First-principles data

[LAK] AlIn₃Te₄ (#97) (remark: doubtful: it includes the strain energy of another functional's geometry): formation energy referenced to the I4/mcm phases of InTe and AlTe = 128.1 meV/atom
[HSE06] AlInTe₂ (#23) (remark: doubtful: the cell and its end members may not have kept one structure): formation energy referenced to the I4/mcm phases of InTe and AlTe = 11.82 meV/atom